Simulation summary

Compound, System, Theory, Remark, Result
Pca2_1 ZrO2 (110) slab in vacuum (16 cation layers), "polar axis [001], no adsorbates", r2SCAN+rVV10, not checked against measurements, "mean bond length in cation plane 7 from each surface, averaged over both sides 2.148 angstrom; mean bond length in cation plane 8 from each surface, averaged over both sides 2.147 angstrom"
aqueous cleavage of the Si-N bond of Si(NH2)3-NHSiH3 (a cluster model of silicon nitride) by NH2OH (by its O), "3 extra explicit H2O, [etchant] = 1 M, associative pathway", PBE0-D3(BJ)/SMD//B3LYP-D4, this method missed its lab check; the change with temperature is unreliable; ωB97M-V's Si-N barriers are far below those from measured etch rates, log10 of the per-bond transition state theory rate in s⁻¹ at 80 °C in 1 M etchant 1.9
"aqueous cleavage of the Sn-O bond of Sn(OH)3-OZn(OH)(H2O)2 (a cluster model of an oxide of In, Ga, Zn or Sn, such as IGZO or ITO) by water", "neat H₂O, hydrolytic route, 3 added explicit H₂O", ωB97M-V/SMD//B3LYP-D4, "this method missed its lab check; includes the metal's uptake of water; the metal may hold too few waters; forms with a further bridge, which can be much lower, were left out", "free energy of the pre-reaction complex with respect to the isolated reactants at 25 °C -104.7 kJ mol⁻¹; ΔGTS relative to the free reactants for Sn–O bond scission at 25 °C -50.0 kJ mol⁻¹; relative Gibbs energy of the post-reaction complex (25 °C, separated reactants as zero) -58.0 kJ mol⁻¹"
amorphous Ga2O3 (a-Ga2O3), "Ga atom (bonded to 5 O; to 4 O without the defect; 2.48 Å from the defect) at interstitial H (charge -1; as a hydroxyl; nearest metals Ga at 2.0 Å, Ga at 2.5 Å, Ga at 2.5 Å, Ga at 3.1 Å and Ga at 3.7 Å)", LAK on r2SCAN geometries, "such values missed their lab check; a learned potential made the glass; metals trap two of the electrons, and in HSE06 such forms are almost never as stable as charge +1", C_Q (e²qQ/h) of ⁷¹Ga 20.5 MHz